First-principles data

Calculations on K2TlPO4 [Imm2] with MACE-MPA-0 (machine-learned potential) (remark: without LO-TO splitting) yield a maximum zone-center phonon frequency (no LO-TO splitting) of 949 cm^-1. Calculations on the (110) facet of Cs2SrSn2S4 [C2/m] (7.9 Å slab) with HISS+SOC yield an electron affinity (EA) of 2.13 eV. Calculations on the (11-20) facet of Pb3CdS2Se2 [R-3m] (4.2 Å slab) with GGA-PBEsol yield an electron affinity (EA) of 3.23 eV. With DFT-LDA, we obtain for the (111) facet of CuSn2 [Fm-3m] (14.8 Å slab) (remark: doubtful: it includes the strain energy of another functional's geometry) an E_surf of 0.68 J/m^2. With r²SCAN, we obtain for Zr substituting for Sc (4-fold site) in Sc5Si2Sb [Fmmm] (1/20 substitution) a density of states within about 0.4 eV of the Fermi energy of 1.099 states/eV per atom. With GGA-PBEsol, we obtain for Ru2GaB [P21/m] a density of states within about 0.4 eV of the Fermi energy of 0.424 states/eV per atom. With SOGGA, we obtain for a neutral Ti monovacancy (site 1 of 4) in Ti5Nb3C4 [Cm] (24-atom supercell, referenced to the pure elements) (remark: doubtful: it includes the strain energy of another functional's geometry) an energy of formation of 4.87 eV. Calculations on MoPt4 [I4/m] with GGA-PBEsol yield an average volume per atom of 14.9 Å3/atom. With GGA-PBEsol, we obtain for Pb3P2Se6 [P-3] an electron effective mass m* of 0.38 m_e. Calculations on the (010) facet of CuGaSTe [Cc] (12.0 Å slab) with r²SCAN yield an electron affinity (EA) of 3.72 eV. Calculations on NaBi2NbO6 [P21/c] with GGA-PBEsol yield a formation enthalpy of -1.88 eV atom⁻¹. Calculations on the (110) facet of Ag3Cu7 [P4mm] (3.9 Å slab) with DFT-LDA (remark: doubtful) yield a density of states within about 0.2 eV of the Fermi energy of 0.271 states/eV per atom.